SnMn₄Te₈ [R-3m]; r2SCAN+rVV10; states at the Fermi level 0.41 per eV per atom
SrCaPt [Pnma]; r2SCAN; states at the Fermi level 0.29 per eV per atom
Cu₃RhMg₂ [R-3m]; r2SCAN; states at the Fermi level 0.41 per eV per atom
CuAuAl2 [Pmm2]; r2SCAN; states at the Fermi level 0.25 per eV per atom
Ca₂LiGe₃ [Pnnm]; r2SCAN; states at the Fermi level 0.17 per eV per atom
Sn₆CuY₂ [Cmmm]; r2SCAN; states at the Fermi level 0.29 per eV per atom
Al₃InAu₂Ca₂ [Cm]; r2SCAN; states at the Fermi level 0.29 per eV per atom
Al₂Au₃La [Cmcm]; r2SCAN; states at the Fermi level 0.43 per eV per atom
IrTa₃Zr₂ [P6₃/mmc]; r2SCAN; states at the Fermi level 0.58 per eV per atom
Sc4MnRh5 [P4/mmm]; r2SCAN; states at the Fermi level 0.24 per eV per atom
In₅PtIr₄ [P4/mmm]; r2SCAN; states at the Fermi level 0.29 per eV per atom
SnCo₂U₂ [P4/mbm]; r2SCAN; states at the Fermi level 1.01 per eV per atom
K2U2ZrSe6 [C2/m]; r2SCAN+rVV10; states at the Fermi level 0.10 per eV per atom
Zn₃RuMg [P2/m]; r2SCAN; states at the Fermi level 0.41 per eV per atom
Zn₂LaSr₂ [P4/mbm]; r2SCAN; states at the Fermi level 0.74 per eV per atom
Zn₃Pt₂Sc₄ [P-3m1]; r2SCAN; states at the Fermi level 0.63 per eV per atom
SnNi₆S₂ [I4mm]; r2SCAN; states at the Fermi level 0.55 per eV per atom
In₃Co₂La₃ [P-62m]; r2SCAN; states at the Fermi level 0.49 per eV per atom
YSc5Se6 [C2/m]; r2SCAN; states at the Fermi level 0.58 per eV per atom
In₅PtCo₄ [P4/mmm]; r2SCAN; states at the Fermi level 0.44 per eV per atom
IrHfLa [P4/nmm]; r2SCAN; states at the Fermi level 1.14 per eV per atom
ordered Ta₀.₅Nb₀.₅Ge₂ [C2/m]; r2SCAN; states at the Fermi level 0.27 per eV per atom
PtNi [P-1]; r2SCAN; states at the Fermi level 0.89 per eV per atom
ScZr2GaC [P4/mmm]; r2SCAN; states at the Fermi level 0.43 per eV per atom
GaRh₄Si₃ [R3]; r2SCAN; states at the Fermi level 0.58 per eV per atom
Ca3Mn2CmO8 [P4mm]; r2SCAN+U; states at the Fermi level 0.056 per eV per atom
Ni₃Lu₂B₆ [Cmmm]; r2SCAN; states at the Fermi level 0.34 per eV per atom
Y₉LaSi₈ [P2₁]; r2SCAN; states at the Fermi level 0.69 per eV per atom
Pd₃MgBa₂Sb₄ [P-4m2]; r2SCAN+rVV10; states at the Fermi level 0.34 per eV per atom
PdLaGe [P-6m2]; r2SCAN; states at the Fermi level 0.66 per eV per atom
Ni6GeSi [P4/mmm]; r2SCAN; states at the Fermi level 0.53 per eV per atom
FeNbTa [Ima2]; r2SCAN; states at the Fermi level 0.81 per eV per atom